DFT results

According to r2SCAN+rVV10, the band of the Si-O stretch of OH bonded to Hf and Si (mixed with the torsion of OH bonded to Si; 2 modes per cell) at the reacting site before the step Hf-O-H* + Zr(NMe2)4 → Hf-O-Zr(NMe2)3* + HNMe2 (earlier: HfCl4 binds at O-H and loses Cl as HCl, then H2O replaces the grafted group's Cl with OH, releasing HCl (three times)) on OH-terminated α-cristobalite SiO2(101) with 4.9 single Si-OH groups per nm² (cell covering 1.6 square nanometres) has a bond length averaged over the stretching bonds of 1.668 angstrom, a Cartesian interatomic force constant along the bond of 19.9 eV/Å² and a relative contribution of the named vibration to the band of 48 %.

According to LDA on r2SCAN+rVV10 geometries, a (100)-cut slab of B1-GaN (Fm-3m) with 8 cationic layers and vacuum on both sides ((2×2) cell, 2 HF(ads)/36 Å² on each side) (remark: not checked against measurements) has a polymorph energy of the parent crystal versus bulk wurtzite (P63mc) of 872.5 meV per cation.

According to RPBE//r2SCAN+rVV10, the reaction H(g) → H(surface) on Nb(110) + 6.5 H/nm² (adsorbed on the bare surface) (simulation cell with a 0.92 nm² cross-section parallel to the surface) (remark: r2SCAN+rVV10 missed its lab check) has an avg. reaction energy, zero to current coverage of -3.13 eV.

At the RPBE//rev-vdW-DF2 level, the reaction HfCpCl* → Hf(Cp)* + Cl* on Hf/N-terminated HfN(100) shows a barrier height from the adsorbed reactant to the transition state of 0.82 eV.

According to rev-vdW-DF2, atomic B adsorbed on Ir(100) has a total net Bader charge summed over the adsorbate atoms of 0.20 e, a ΔΦ upon adsorption (1 adsorbate per 1.19 nm²) of 0.03 eV and an ω_max of the adsorbate (harmonic) of 550 cm^-1.

At the PBE0-D3(BJ)/SMD//B3LYP-D4 level, hydrolytic cleavage of the silicon–germanium bond of the SiGe model compound SiH(GeH3)(OH)-GeH3 facilitated by aqueous H3PO4 (3 additional explicit water molecules, 1 M etchant, direct pathway without adduct formation) (remark: this method missed its lab check; ωB97M-V's barriers for Ge and SiGe are far above those from measured etch rates) shows a ΔG‡(25 °C, largest rise from reactants or any earlier minimum) of 92.5 kJ/mol and a lg(k/s⁻¹) per bond from Eyring theory at 25 °C and c(etchant) = 1 mol/L of -3.4.

At the LAK on r2SCAN geometries level, an O atom (bonded to 2 In and 1 Ga; 3.96 Å from the defect) at interstitial H (charge -1; as a hydroxyl; nearest metals Ga at 2.4 Å, Ga at 2.5 Å, In at 2.6 Å, Ga at 2.8 Å and In at 3.2 Å) in amorphous In-Ga-Zn oxide (In:Ga:Zn = 2:3:1) (remark: such values missed their lab check; a learned potential made the glass; the structure isn't a minimum in HSE06; metals trap two of the electrons, and in HSE06 such forms are almost never as stable as charge +1) shows a ¹⁷O QCC (C_Q) of 5.16 MHz.

At the rev-vdW-DF2 level, the band of the Si-Cl stretch of Cl bonded to Si (one mode per cell) at the reacting site before the step Cl* + H* → HCl(g) (at neighbouring atoms of two dimers in one row (Si-Cl and Ge-H)) on otherwise clean Si(001)-2×1 (2.4 nm² cell) shows a bond length averaged over the stretching bonds of 2.099 angstrom.

At the r2SCAN+rVV10 level, a rearranged form of hydroxylated tetragonal SrTiO3(001), SrO-ended, with OH that bridge two Sr and lattice OH, after replacing 3.3 OH per nm² by Cl (1.21 nm² cell) shows a number of back bonds broken in the simulation cell of 0.

According to HSE06 ΔSCF on r2SCAN+rVV10 geometries, a C atom (in C6H16N2Zr; bonded to 2 H, N and C; one of 2 alike) of the adsorbed product of the step O-H* + O-Zr(NEtMe)3* → (O)2Zr(NEtMe)2* + HNEtMe (earlier: Zr(NEtMe)4 binds at O-H and loses NEtMe as HNEtMe) on hydroxylated hexagonal La2O3(0001) surface at a coverage of 10.0 OH nm⁻² (surface coverage 0.83 nm⁻²) (remark: not checked against measurements; one of several forms of this termination; the surface is metastable, as it has a lower form; the product may have lower forms; a little less sure, as it converged slowly) has a C 1s CLS relative to the free Zr(NEtMe)4 molecule, C bound to 2 H, N and C of -1.64 eV.

According to r2SCAN+rVV10, the reaction In-O + H2 → In-H + H-O of one molecule with one In-O bond in amorphous phase of InGaZnO4 (one typical site: 2.19 Å bond, attacked In with 6 O neighbors, leaving O with 4 In neighbors, angles to the bond 108°, 112° and 139°) (remark: this method missed its lab check on reaction energies; a learned potential made the glass; other bonds change too; the search is unsure in glasses with a metal; reducing the cations instead may be far more favourable) has an energy change on reaction, starting from the free gas and the gas-free glass (negative when favoured) of 1.30 eV.

According to HSE06 hybrid DFT, Ag on the Ti site in rhombohedral barium metatitanate has a zero-phonon line energy E_ZPL for capture of an electron by the defect with charge -2 of 2.18 eV, a dFC (electron capture, initial charge state -2) of 1.00 eV, an average phonon energy for electron capture in charge state -2 of 78 meV, a lower bound on the Huang–Rhys factor S for electron capture in charge state -2 of 12.8, a classical ΔEb for nonradiative electron capture at charge -2 of 0.35 eV and a free-to-bound emission peak (radiative electron capture, initial q = -2) of 1.18 eV.

At the GGA-PBEsol level, HfO2:Ce (Pca2₁, Ce on 12.5% of cation sites) (epitaxially strained to the (111) plane of the polar phase at 0% biaxial strain, in its own lowest-energy orientation, single Hf28Ce4O64 SQS) (remark: not checked against measurements) shows a min(apc, bpc, cpc) of 5.076 angstrom, an intermediate pseudocubic lattice constant of 5.108 angstrom and a long-axis lattice parameter of the pseudocubic cell of 5.262 angstrom.

At the r2SCAN with semicore states level, a Zn atom (bonded to 4 O at 1.94 to 2.05 Å) (the lower in coupling of 2 such) in amorphous In-Zn-O with In:Zn = 1:2 (quenched structure 5, no defects) (remark: such values missed their lab check; a learned potential made the glass) shows a QCC C_Q for Zn-67 of -21.6 MHz.

At the HSE06 hybrid DFT level, Nb on the Hf site complexed with the F interstitial in monoclinic hafnium(IV) oxide (charge -1, spin 1/2, about C1 symmetry, nucleus: Nb with 7 O at 2.02 to 2.35 Å and 1 F at 2.50 Å, part of the defect and with the most spin) (remark: transition-metal guests' couplings missed their lab check; much of the isotropic part may be the PAW potential's error; the PAW potential put a test molecule's isotropic part far off; the orbital term is left out, and may be large) shows a ⁹³Nb Fermi contact hyperfine coupling a_iso of -296 MHz.

According to r2SCAN+rVV10, the reaction Si-H + NH3 → Si-NH2 + H2 of one molecule with one Si-H bond in SiN:H (Si-rich, amorphous, H content 13 at.%, model Si52N56H16) (for a 1.49 Å Si–H bond picked as representative, Si environment 1 H + 2 N + 1 Si, leaving H attached to 1 Si) (remark: not checked against measurements; the glass is a bond-switching model) has an energy of the molecular precursor state relative to the gas-phase molecule plus the empty glass of 0.95 eV.